Simulation summary

According to r2SCAN, the (001) surface of Pr3Ta3N8 (space group P21/c) (remark: 4f levels left out) has an ionisation energy of 5.14 eV.